Within GGA-PBE, the MoMn(100) surface (Cmmm) (10.9 Å slab) is found to have a density of electronic states g(E) within roughly 0.2 eV on either side of the Fermi level of 0.898 states/eV per atom, a near-EF spin polarization of 13.90 % and a maximum site-projected spin moment of 3.510 μB.